crystal  system  theory  remark  principal ⁶⁹Ga hyperfine value (smallest in size) [MHz]  principal ⁶⁹Ga hyperfine value (middle in size) [MHz]  principal ⁶⁹Ga hyperfine value (largest in size) [MHz]
hexagonal GaN  pair made of an indium atom occupying a gallium lattice site and a cadmium atom occupying a gallium lattice site (In_Ga–Cd_Ga), charge +1, spin 1, about C1 symmetry, nucleus: Ga with 4 N at 1.93 to 1.94 Å, 3.89 Å from the atom with the most spin  HSE06  the isotropic part lacks core polarization  -41.8  -44.0  -44.6